Calculated properties

We ran r2SCAN+rVV10 on CsAuO (Cmcm) and found that its computed E<sub>g</sub> (direct) is 1.67 eV.
When YAlGeO5 (Pbam) is calculated with r2SCAN, the volumetric mass density is 5.27 g/cm^3, the formation energy with respect to competing phases is -19 meV per atom and the E<sub>coh</sub> is 6.24 eV/atom.
When HI (hydrogen iodide) (C2/c) is calculated with r2SCAN+rVV10, the net magnetic moment μ is 0.00 μ_B/atom.
When YBO<sub>3</sub> (yttrium orthoborate) (C2/c) (temperature: 300, grain: 20) is calculated with Boltzmann equation in PET-MAD, on a structure that the potential relaxed and DFT didn't, the average κ<sub>L</sub> at room temperature (MLIP, BTE) is 6.14 W/(m·K), the maximum directional lattice thermal conductivity κ<sub>lat</sub> at room temperature (BTE with MLIP force constants) is 6.59 W/(m·K), the lattice thermal conductivity along the least conductive direction at room temperature (BTE, machine-learned potential) is 5.77 W/(m·K), the κ<sub>L</sub> anisotropy (max/min) at room temperature from the phonon BTE with an ML potential is 1.14, the isotopically pure mean κ<sub>L</sub> at room temperature (MLIP, BTE) is 6.16 W/(m·K) and the phonon ⟨Γ/ω⟩ at room temperature (MLIP, BTE) is 1.7 %.
We ran anisotropic Eliashberg theory in PBEsol on LiPdBe2 (Fm-3m) and found that its critical temperature within the anisotropic Migdal–Eliashberg formalism is 3.7 K.
As measured, Nb2O5 (H, P2/m) has a highest zone-centre phonon of 995 cm⁻¹ (298 K). When Nb<sub>2</sub>O<sub>5</sub> (niobia) (Cm) is calculated with PBEsol (remark: without LO-TO splitting), the highest optical phonon frequency at Γ is 992 cm⁻¹.
We ran r2SCAN on AcPd<sub>3</sub> (Pm-3m) and found that its volumetric mass density is 11.51 g/cm^3, its formation energy with respect to competing phases is 2 meV per atom, its E<sub>coh</sub> is 4.71 eV/atom and its density of states at the Fermi level is 0.21 per eV per atom.
When K2Ge3O7 (C2/c) is calculated with r2SCAN+rVV10, the computed energy gap is 3.57 eV.
When MgHgCd (P4mm) is calculated with r2SCAN, the volumetric mass density is 8.84 g/cm^3, the formation energy with respect to competing phases is 40 meV per atom, the E<sub>coh</sub> is 1.19 eV/atom and the density of states at the Fermi level is 0.31 per eV per atom.
When Zn<sub>2</sub>AsPSe<sub>6</sub> (P31m) is calculated with r2SCAN, the electron density-of-states effective mass is 0.63 m_0, the lightest principal electron mass is 0.34 m_0, the effective electron mass m<sub>n</sub>* in the direction of largest mass is 0.64 m_0, the interband spacing to the next-higher band at the electron band edge is 0.80 eV, the valence-band DOS effective mass is 1.02 m_0 and the effective hole mass m<sub>h</sub>* along the direction of smallest mass is 0.44 m_0.
We ran r2SCAN on SnNbS2 (P-6m2) and found that its net magnetic moment μ is 0.00 μ_B/atom.
We ran PBEsol, at 300 K with vibrations on SmPaN2 (R-3m) and found that its atomic volume at room temperature with phonon contributions (PBEsol) is 15.31 Å³/atom.